DFT results

HSE12s predicts that the (010) surface of Cu6Zn5Al (Cmmm) (6.3 Å film) has a work function of 4.59 eV. r²SCAN+SOC gives the (110) facet of tetragonal Ba3Ca (P4/mmm) (d_slab = 10.1 Å) a work function of 2.44 eV. WC predicts that the (100) facet of tetragonal Ca2Ir2In (P4/mbm) (d_slab = 13.7 Å) has a work function of 3.03 eV. WC gives the (110) facet of monoclinic MgAg8Sn2 (C2/m) (d_slab = 7.9 Å) a work function of 4.08 eV. DFT-PBEsol predicts that the (11-20) facet of rhombohedral Fe2Co2Ni (R3m) (d_slab = 4.9 Å) has a work function of 4.35 eV. r²SCAN+SOC gives the (11-20) facet of hexagonal TaSnSe2 (P-6m2) (d_slab = 5.1 Å) a work function of 4.69 eV. DFT-r2SCAN gives the (110) facet of tetragonal Ti3Ru2 (P4/mmm) (d_slab = 4.3 Å) a work function of 4.20 eV. vdW-DF2 predicts that the (001) facet of tetragonal Ca8Y (I4/mmm) (d_slab = 10.9 Å) has a work function of 2.92 eV. DFT-HSE06 predicts that the (110) facet of tetragonal Fe2Ir3Zn (P4/mmm) (d_slab = 5.7 Å) (remark: doubtful) has a work function of 4.96 eV. DFT-HSE06 gives the (010) facet of orthorhombic Ag2In (Pnma) (d_slab = 8.4 Å) a work function of 4.11 eV. HSEsol+SOC predicts that the (100) facet of tetragonal CaPd2GeSi (I4mm) (d_slab = 4.2 Å) has a work function of 4.00 eV. DFT-HSE06 predicts that the (100) surface of SrPt2SnAs (P21/m) (9.1 Å film) has a work function of 4.05 eV. DFT-PBEsol gives the (010) surface of Sc2PtSn (P21/m) (4.4 Å film) a work function of 3.88 eV. HSE12s gives the (110) facet of tetragonal TiNi4Al5 (P4/mmm) (d_slab = 8.0 Å) a work function of 4.64 eV. DFT-r2SCAN predicts that a (10-10)-cut slab of Ca2YGa6 (thickness ≈ 13 Å, indexed as {11-20} in the underlying hexagonal cell, Sc substituted for the outermost Ca) has a work function of 4.59 eV. v2-sregTM gives the (101) facet of tetragonal Nb2Cu (I4/mcm) (d_slab = 7.6 Å) a work function of 4.25 eV. SCAN+rVV10 predicts that the (010) surface of Nb2TiC3 (C2/m) (14.0 Å film) has a work function of 3.81 eV. DFT-r2SCAN gives the (001) surface of ScVSb (Pnma) (12.6 Å film) a work function of 3.72 eV. DFT-r2SCAN predicts that the (100) facet of tetragonal Hf4VN4 (I4/m) (d_slab = 6.9 Å) has a work function of 2.42 eV. vdW-DF2 gives the (010) facet of orthorhombic BaCu2Al (Pmmn) (d_slab = 10.4 Å) a work function of 3.21 eV. DFT-r2SCAN gives the (110) facet of tetragonal CaMgYZn (P4mm) (d_slab = 5.0 Å) a work function of 3.02 eV. vdW-DF-cx gives the (100) facet of orthorhombic Ca2Pd2Cu (Fdd2) (d_slab = 9.6 Å) a work function of 2.83 eV. MS-PBEl gives the (10-10) surface of YRhZn (P-62m) (18.3 Å film) a work function of 2.90 eV. DFT-r2SCAN gives the (100) facet of tetragonal TaIr2Ga (I4/mmm) (d_slab = 4.0 Å) a work function of 4.91 eV. DFT-r2SCAN predicts that the (010) surface of Ca3Ni2Ga3 (C2/m) (8.2 Å film) has a work function of 2.61 eV. DFT-PBEsol predicts that the (100) surface of CuZn2Al (I4/mmm) (7.5 Å film) has a work function of 4.50 eV. DFT-PBEsol gives a (10-10)-cut slab of YNi2Ge (approximately 10 Å thick, indexed in the ordered unit cell, with Au on the outermost Ni sites) a work function of 3.75 eV. mBEEF predicts that a 2D form of monoclinic TaSn2S4Se2 (C2/m) (layer count 1) has a work function of 5.65 eV. DFT-PBEsol predicts that the (10-11) facet of rhombohedral V2S3 (R-3c) (d_slab = 7.0 Å) (remark: doubtful) has a work function of 5.09 eV. rev-vdW-DF2 gives the (111) facet of cubic Co3Ni (Pm-3m) (d_slab = 8.0 Å) a work function of 5.35 eV. SOGGA gives the (010) surface of NaMn3O6 (C2/m) (12.6 Å film) a work function of 4.49 eV. DFT-PBEsol predicts that the (110) facet of tetragonal Hf2NbGa (P4/mmm) (d_slab = 9.7 Å) has a work function of 4.42 eV.